First-principles data

r2SCAN+rVV10//rev-vdW-DF2 gives the reaction Ir(cod)(Cp)* → Ir(Cp)* + cod* on Ir(211) (cod: 1,5-cyclooctadiene) (remark: the same calculation in rev-vdW-DF2 missed its lab check; an adsorbate's ring lies on the surface, and has nearly left its metal; the barrier may be far too high, as the path may not begin at the reactant's lowest pose; only an estimate, as no saddle converged) an intrinsic activation energy of the surface step, from the adsorbed reactant of 5.01 eV.
r2SCAN+rVV10//rev-vdW-DF2 predicts that the reaction Al(C2H5)F2* → AlF2* + C2H5* on Al-terminated D023-ZrAl3(110) (remark: the same calculation in rev-vdW-DF2 missed its lab check; the top lies below the separated reactants or products) has an intrinsic activation energy of the surface step, from the adsorbed reactant of 0.48 eV and an energy of the activated complex relative to the reactant in the gas phase of -1.85 eV.
optB88-vdW//rev-vdW-DF2 predicts that the reaction Ni(CH2CHCH2)(Cp)* → Ni(CH2CHCH)(Cp)* + H* on Ni/Si-terminated NiSi(111) precovered with 1.9 (Cp) per nm² (A = 1.54 nm²) (remark: the same calculation in rev-vdW-DF2 missed its lab check on clean surfaces' barriers) has an intrinsic activation energy of the surface step, from the adsorbed reactant of 0.88 eV and an energy of the activated complex relative to the reactant in the gas phase of -1.28 eV.
optB88-vdW//rev-vdW-DF2 gives the reaction AlH(CH3)2* → Al(CH3)2* + H* on Al-terminated γ-TiAl(110) precovered with 4.4 N(CH3)2 per nm² (1.37 nm² cell) (remark: the same calculation in rev-vdW-DF2 missed its lab check on clean surfaces' barriers; the layer rearranges into a higher form than its reference, and a lower one may exist; an adsorbed state may be short-lived) an intrinsic activation energy of the surface step, from the adsorbed reactant of 0.04 eV.
optB88-vdW//rev-vdW-DF2 gives the decomposition of surface-bound CH3CH(CH3)OH to surface-bound CH3CH(CH3)O and H on Rh(111) with 9.9 coadsorbed F atoms per nm² (A = 1.01 nm²) (remark: the same calculation in rev-vdW-DF2 missed its lab check on clean surfaces' barriers) an intrinsic activation energy of the surface step, from the adsorbed reactant of 1.79 eV and a transition-state destabilization relative to the clean surface, both energies referenced to the gas (positive = less stable) of 0.14 eV.
RPBE//rev-vdW-DF2 gives *BH2N(C(CH3)(NCH3))(CH3) → *BHN(C(CH3)(NCH3))(CH3) + *H over Ru(0001) (remark: a lower, chelated state may have been missed) an intrinsic activation energy of the surface step, from the adsorbed reactant of 0.16 eV.
RPBE//rev-vdW-DF2 predicts that Ni(iPr-amd)2* → Ni(CH3CH(CH2)NC(CH3)NCH(CH3)CH3)(iPr-amd)* + H* on Al/Ni-terminated NiAl(110) with 1.8 CH3CH(CH2)CH3 per nm² preadsorbed (1.64 nm² cell, iPr-amd: N,N'-diisopropylacetamidinate) (remark: the reactant is unbound in this method, so this means little) has an intrinsic activation energy of the surface step, from the adsorbed reactant of 1.18 eV.
r2SCAN+rVV10//rev-vdW-DF2 predicts that the Mo(CH2CHCH2)(CO)2* fragmentation step giving Mo(CH2CHCH2)(CO)* + CO* on an Mo(111) slab (remark: the same calculation in rev-vdW-DF2 missed its lab check; the top lies below the separated reactants or products) has an intrinsic activation energy of the surface step, from the adsorbed reactant of 0.08 eV.